First-principles data

We ran r2SCAN on B-doped Si3Ge (P-4m2, 2.08% of Si sites substituted, 7.5×10²⁰ cm⁻³) (ordered alloy, periodic array of neutral dopants, site beside 4 Si, at the undoped r2SCAN lattice, site symmetry -42m, no spin-orbit coupling) (remark: the same calculation in HSE06 missed its lab check; another form is close in energy, and other methods may prefer it) and found that its calculated doping-induced band gap change between the host-like band edges is -0.048 eV.

When an O atom (bonded to 3 Ga; 2.79 Å from the defect) at an O vacancy holding one H (charge +1; as H on metal; the missing O was bonded to 1 In and 2 Ga; nearest metals Ga at 1.8 Å, In at 2.1 Å, Ga at 2.8 Å, Ga at 3.2 Å and Ga at 3.2 Å) in amorphous phase of In-Ga-Zn-O with 1:3:2 cation stoichiometry is calculated with r2SCAN (remark: such values missed their lab check; a learned potential made the glass), the C_Q (e²qQ/h) of ¹⁷O is 5.14 MHz and the electric field gradient asymmetry parameter is 0.16.

When 5L WSe2 (AbA BcB AbA BaB AbA) (site letters run upward through the stack, cations lowercase and anions uppercase) is calculated with LDA (remark: not checked against measurements; the LDA lacks long-range dispersion), the Eb per interface is 12.93 meV/Å².

We ran r2SCAN ΔSCF on an O atom (neighbours Ga at 1.80 Å (which has 4 O), Ga at 1.90 Å (5 O), Zn at 1.93 Å (4 O); 3.62 Å from the defect) at an O vacancy holding one H (charge -1; as H on metal; the missing O was bonded to 2 In, 1 Ga and 1 Zn; nearest metals In at 2.1 Å, Ga at 2.1 Å, Zn at 2.2 Å, In at 2.3 Å and Zn at 3.3 Å) in amorphous InGaZnO4 (remark: not checked against measurements; a learned potential made the glass; it may ionize in a larger cell; metals trap two of the electrons, and in HSE06 such forms are almost never as stable as charge +1; without the cell's charged background, about 0.2 eV higher per unit of positive charge) and found that its ΔBE(O 1s) relative to the O mean in the defect-free film is -0.02 eV.

We ran r2SCAN+rVV10 on a C atom (in C2H5Zn; bonded to 3 H and C) of reacted ZnEt2 (split into C2H5Zn (on Cu) and C2H5 (on Cu)) on adsorbate-free Cu (111) facet (coverage 0.67 × 10¹⁴ cm⁻²) (remark: other products may be lower) and found that its shortest C–H bond is 1.09 Å, its maximum bond distance r_max(C–H) is 1.10 Å, its C-C bond distance is 1.53 Å and its height relative to the topmost heavy atom of the surface before adsorption is 4.0 Å.

We ran HISS on H interstitial (H_i) near the interface, m-HfO2(001) on a-SiO2 (within monoclinic HfO2 at a distance of 2.3 Å from interface 2, attached to 1 O and 2 Hf in charge states +1 and -1, respectively) (remark: one site in one model; its depth differs with its charge; the same calculation in HSE06 missed its lab check) and found that its trap energy above the monoclinic HfO2 valence band, +1/-1 transition is 5.00 eV.

When V_O in monoclinic hafnia (P2_1/c, no. 14) (charge -2, spin 1, on the O site with 4 Hf at a mean 2.20 Å, about C1 symmetry, nucleus: Hf with 7 O at 2.06 to 2.24 Å, 3.42 Å from the atom with the most spin) is calculated with r2SCAN on HSE06 geometries (remark: the ground state is unsure), the ∫(ρ↑ − ρ↓) dV over the atom's Voronoi cell is 0.024 electrons.

When HNO3 on hydroxylated α-cristobalite SiO2(101) with 4.9 Q3 silanols per nm² (molecular adsorption, coverage 0.61 nm⁻²) is calculated with r2SCAN+rVV10, the adsorption-induced deformation energy of the surface is 0.17 eV, the E_def(adsorbate) is 0.09 eV, the adsorbate-surface interaction energy E_int at the adsorbed geometry is -1.01 eV, the Ec^nl contribution to E_ads is -0.17 eV, the zero-point energy change upon adsorption (ΔZPE) is 0.03 eV and the maximum adsorbate vibrational wavenumber (harmonic approximation) is 2949 cm^-1.